Calculated properties

## Fe₃CoB₂ [Fmm2], (110) surface plane, film thickness 3.6 Å
PBE results
work function: 4.24 eV

## LaNi₂Ge₂ [I4/mmm], (100) surface plane, film thickness 8.3 Å
PBEsol results
work function: 3.97 eV

## Ti2CoAl3 [P4mm], (110) surface, 8.2 Å film
PBE results
work function: 3.85 eV

## Co [Fm-3m], (110) surface, 4.9 Å film
LDA results
work function: 3.81 eV
expt.: Co (fcc, Fm-3m): work function 5 eV

## Li₂RhGa [F4̄3m], (110) surface plane, film thickness 4.2 Å
r2SCAN results
work function: 3.42 eV

## InAlNSb [P3m1], (112̄0) surface plane, film thickness 5.8 Å
PBEsol results
work function: 4.77 eV

## SbGaSe₂Te [R3m], sheet, N = 2 layers
PBE+D4 results
remark: doubtful
work function: 4.06 eV

## hexagonal TaSi₂, (0001) surface plane, film thickness 6.6 Å
PBE results
work function: 4.23 eV
expt.: TaSi2 (P6222): work function 4.71 eV (298 K)